Sr₃In₃Ga₂ [Cmcm] by DFT-r2SCAN → reflectance at a wavelength of 450 nm 61 %, reflectance at a wavelength of 550 nm 59 %, reflectance at a wavelength of 633 nm 56 %, reflectance at a wavelength of 650 nm 56 %
La₂PdAg [P2₁/m] by DFT-r2SCAN → reflectance at a wavelength of 450 nm 43 %, reflectance at a wavelength of 550 nm 46 %, reflectance at a wavelength of 633 nm 51 %, reflectance at a wavelength of 650 nm 52 %
CaTi₂N₃ [Immm] by DFT-r2SCAN → reflectance at a wavelength of 450 nm 27 %, reflectance at a wavelength of 550 nm 26 %, reflectance at a wavelength of 633 nm 26 %, reflectance at a wavelength of 650 nm 26 %
Ca₃Sn₅ [Cmcm] by DFT-r2SCAN → reflectance at a wavelength of 450 nm 59 %, reflectance at a wavelength of 550 nm 64 %, reflectance at a wavelength of 633 nm 62 %, reflectance at a wavelength of 650 nm 62 %
Rh₂Ir₂Cu [P-3m1] by DFT-r2SCAN → reflectance at a wavelength of 450 nm 67 %, reflectance at a wavelength of 550 nm 72 %, reflectance at a wavelength of 633 nm 75 %, reflectance at a wavelength of 650 nm 76 %
HfTiMoAu [P4mm] by DFT-r2SCAN → reflectance at a wavelength of 450 nm 53 %, reflectance at a wavelength of 550 nm 56 %, reflectance at a wavelength of 633 nm 51 %, reflectance at a wavelength of 650 nm 51 %
CaMnCuC [P4/nmm] by DFT-r2SCAN → reflectance at a wavelength of 450 nm 37 %, reflectance at a wavelength of 550 nm 48 %, reflectance at a wavelength of 633 nm 52 %, reflectance at a wavelength of 650 nm 50 %
Sc3Ni4Zn [R-3m] by DFT-r2SCAN → reflectance at a wavelength of 450 nm 39 %, reflectance at a wavelength of 550 nm 41 %, reflectance at a wavelength of 633 nm 48 %, reflectance at a wavelength of 650 nm 49 %
Y4SbTe2Se [P2/m] by r2SCAN+rVV10 → reflectance at a wavelength of 450 nm 25 %, reflectance at a wavelength of 550 nm 22 %, reflectance at a wavelength of 633 nm 23 %, reflectance at a wavelength of 650 nm 25 %
GaW₄S₈ [F-43m] by DFT-r2SCAN → reflectance at a wavelength of 450 nm 41 %, reflectance at a wavelength of 550 nm 38 %, reflectance at a wavelength of 633 nm 33 %, reflectance at a wavelength of 650 nm 32 %
IrGa₅ [I4/mcm] by DFT-r2SCAN → reflectance at a wavelength of 450 nm 57 %, reflectance at a wavelength of 550 nm 53 %, reflectance at a wavelength of 633 nm 48 %, reflectance at a wavelength of 650 nm 49 %
Cu₅Sn [F-43m] by DFT-r2SCAN → reflectance at a wavelength of 450 nm 63 %, reflectance at a wavelength of 550 nm 63 %, reflectance at a wavelength of 633 nm 70 %, reflectance at a wavelength of 650 nm 70 %
Ti5MnCo4 [P4/mmm] by DFT-r2SCAN → reflectance at a wavelength of 450 nm 56 %, reflectance at a wavelength of 550 nm 52 %, reflectance at a wavelength of 633 nm 52 %, reflectance at a wavelength of 650 nm 51 %
HfBi₄ [P4/mcc] by r2SCAN+rVV10 → reflectance at a wavelength of 450 nm 57 %, reflectance at a wavelength of 550 nm 58 %, reflectance at a wavelength of 633 nm 61 %, reflectance at a wavelength of 650 nm 62 %
LaCo3Si2 [P6/mmm] by DFT-r2SCAN → reflectance at a wavelength of 450 nm 40 %, reflectance at a wavelength of 550 nm 46 %, reflectance at a wavelength of 633 nm 52 %, reflectance at a wavelength of 650 nm 55 %
ThMgZn₄ [P6/mmm] by DFT-r2SCAN → reflectance at a wavelength of 450 nm 60 %, reflectance at a wavelength of 550 nm 61 %, reflectance at a wavelength of 633 nm 60 %, reflectance at a wavelength of 650 nm 60 %
Lu₅Tl₃ [P6₃/mcm] by DFT-r2SCAN → reflectance at a wavelength of 450 nm 46 %, reflectance at a wavelength of 550 nm 57 %, reflectance at a wavelength of 633 nm 52 %, reflectance at a wavelength of 650 nm 52 %
La₂CoZnN [P4/mmm] by DFT-r2SCAN → reflectance at a wavelength of 450 nm 53 %, reflectance at a wavelength of 550 nm 56 %, reflectance at a wavelength of 633 nm 55 %, reflectance at a wavelength of 650 nm 55 %
Cu₈Ga₂Al [C2/m] by DFT-r2SCAN → reflectance at a wavelength of 450 nm 57 %, reflectance at a wavelength of 550 nm 60 %, reflectance at a wavelength of 633 nm 70 %, reflectance at a wavelength of 650 nm 73 %
Sc₂Ni₂Zn [C2/c] by DFT-r2SCAN → reflectance at a wavelength of 450 nm 52 %, reflectance at a wavelength of 550 nm 55 %, reflectance at a wavelength of 633 nm 55 %, reflectance at a wavelength of 650 nm 55 %
Y₄InC₂Bi [P-6m2] by DFT-r2SCAN → reflectance at a wavelength of 450 nm 38 %, reflectance at a wavelength of 550 nm 48 %, reflectance at a wavelength of 633 nm 50 %, reflectance at a wavelength of 650 nm 51 %
Y2Ag3SnS6 [C2/m] by DFT-r2SCAN → reflectance at a wavelength of 450 nm 26 %, reflectance at a wavelength of 550 nm 28 %, reflectance at a wavelength of 633 nm 25 %, reflectance at a wavelength of 650 nm 26 %
BaMg9Zn3 [C2/m] by DFT-r2SCAN → reflectance at a wavelength of 450 nm 78 %, reflectance at a wavelength of 550 nm 79 %, reflectance at a wavelength of 633 nm 80 %, reflectance at a wavelength of 650 nm 80 %
ThCr2Si2-type LaNi₂As₂ by DFT-r2SCAN → reflectance at a wavelength of 450 nm 46 %, reflectance at a wavelength of 550 nm 40 %, reflectance at a wavelength of 633 nm 54 %, reflectance at a wavelength of 650 nm 56 %
CeMg₂Rh₃ [P-3m1] by DFT-r2SCAN → reflectance at a wavelength of 450 nm 53 %, reflectance at a wavelength of 550 nm 57 %, reflectance at a wavelength of 633 nm 57 %, reflectance at a wavelength of 650 nm 58 %
Ba₃In₂Sn₇ [R-3m] by DFT-r2SCAN → reflectance at a wavelength of 450 nm 64 %, reflectance at a wavelength of 550 nm 66 %, reflectance at a wavelength of 633 nm 70 %, reflectance at a wavelength of 650 nm 71 %
Sr₂Au₃ZnSn₄ [P-4m2] by DFT-r2SCAN → reflectance at a wavelength of 450 nm 50 %, reflectance at a wavelength of 550 nm 53 %, reflectance at a wavelength of 633 nm 51 %, reflectance at a wavelength of 650 nm 50 %
La₆Ir₂In [C2/m] by DFT-r2SCAN → reflectance at a wavelength of 450 nm 51 %, reflectance at a wavelength of 550 nm 54 %, reflectance at a wavelength of 633 nm 57 %, reflectance at a wavelength of 650 nm 58 %
BaSr₃Pd [Pm-3m] by DFT-r2SCAN → reflectance at a wavelength of 450 nm 43 %, reflectance at a wavelength of 550 nm 62 %, reflectance at a wavelength of 633 nm 53 %, reflectance at a wavelength of 650 nm 53 %
Mg₄Ga₁₅Al [P4/mmm] by DFT-r2SCAN → reflectance at a wavelength of 450 nm 89 %, reflectance at a wavelength of 550 nm 89 %, reflectance at a wavelength of 633 nm 90 %, reflectance at a wavelength of 650 nm 90 %
Sn₂GeTe₃ [Immm] by r2SCAN+rVV10 → reflectance at a wavelength of 450 nm 77 %, reflectance at a wavelength of 550 nm 70 %, reflectance at a wavelength of 633 nm 79 %, reflectance at a wavelength of 650 nm 79 %
Sr₃Ni₄Zn₄ [I-43m] by DFT-r2SCAN → reflectance at a wavelength of 450 nm 47 %, reflectance at a wavelength of 550 nm 54 %, reflectance at a wavelength of 633 nm 58 %, reflectance at a wavelength of 650 nm 61 %